DFT results

Formula & Space group & System & Method & Remark & Result \\
\hline
Ge$_{2}$CO$_{2}$ & I-4m2 & - & PBE+D3(BJ) & doubtful & harmonic average of the effective mass of holes over crystal directions 0.644 m0 \\
Ga$_{6}$PAs$_{5}$ & Cm & -0.75% (001) biaxial strain & PBE & - & harmonic average of the effective mass of holes over crystal directions 0.074 m0; elastic strain energy 1.393 meV/atom; average in-plane stress (σ$_{xx}$ + σ$_{yy}$)/2 (tensile > 0) -1.167 GPa \\
Cd4TeSeS2 & Cm & - & PW91 & - & harmonic average of the effective mass of holes over crystal directions 0.208 m0 \\
CdPbSe$_{2}$ & I4/mcm & - & GLLB-SC & - & harmonic average of the effective mass of holes over crystal directions 0.314 m0 \\
Cd$_{2}$CaP$_{2}$ & P-3m1 & at 1.5 GPa & PBEsol & - & harmonic average of the effective mass of holes over crystal directions 0.179 m0 \\
hafnium titanate & P-4m2 & at 9 GPa & LDA & doubtful & harmonic average of the effective mass of holes over crystal directions 1.355 m0 \\
ZnPbTe$_{2}$ & P-4m2 & - & LDA & doubtful: the gap is so narrow that the bands may be inverted & harmonic average of the effective mass of holes over crystal directions 0.394 m0 \\
Te2Se7 & P1 & - & PBE+D3 & doubtful: the gap is so narrow that the bands may be inverted & harmonic average of the effective mass of holes over crystal directions 0.149 m0 \\